C12H20CuN12Na2O18 (P-1, #2)
functional: r2SCAN+rVV10
K/G: 2.64
speed of longitudinal sound waves: 4.88 km/s
transverse elastic wave velocity vt: 2.45 km/s
Debye velocity: 2.74 km/s
θ_Debye: 392 K
amorphous limit of the lattice thermal conductivity: 1.3 W/(m·K)

HfSnS4 (C2/m)
functional: r2SCAN+rVV10
dNN(Hf–S): 2.54 Å
dNN(Sn–S): 2.55 Å

Sr3ErRhO6 (R-3c, #167)
functional: r2SCAN
K/G: 1.80
speed of longitudinal sound waves: 5.57 km/s
transverse elastic wave velocity vt: 3.15 km/s
Debye velocity: 3.50 km/s
θ_Debye: 432 K
amorphous limit of the lattice thermal conductivity: 1.1 W/(m·K)

La4Mg (I4/mmm, #139)
functional: r2SCAN
DOS at the Fermi level: 0.90 per eV per atom

Dy5Bi3 (Pnma)
functional: r2SCAN+rVV10
average Dy Bader charge: 1.09 e
average Bi Bader charge: -1.82 e

CuTa2O6 (P-1, #2)
functional: r2SCAN+U
calculated band gap: 2.32 eV
experiment: CuTa2O6 (phase not stated): band gap 2.4 eV

La2Pt6Si (C2/m, #12)
functional: r2SCAN
dNN(Pt–Si): 2.44 Å
dNN(La–Pt): 2.97 Å

K2H2P2O6·2H2O (P2_1/c, #14)
functional: r2SCAN
44 component of the elastic stiffness tensor in Voigt notation: 20.2 GPa
55 component of the elastic stiffness tensor in Voigt notation: 14.5 GPa
66 component of the elastic stiffness tensor in Voigt notation: 12.6 GPa
15 component of the elastic stiffness tensor in Voigt notation: 4.1 GPa
25 component of the elastic stiffness tensor in Voigt notation: 2.6 GPa
35 component of the elastic stiffness tensor in Voigt notation: 4.7 GPa